Calculated properties

With GGA-PBEsol, we obtain for tetragonal Ba$_{2}$HfSe$_{4}$ [I4/mmm] (remark: without LO-TO splitting) an ω$_{max}$(Γ) of 244 cm⁻¹.

Calculations on monoclinic K$_{2}$SrCd$_{2}$S$_{4}$ [C2/m] (in the K$_{2}$SrZn$_{2}$S$_{4}$ lattice) with MACE-MPA-0 (machine-learned potential) (remark: without LO-TO splitting) yield an ω$_{max}$(Γ) of 293 cm⁻¹.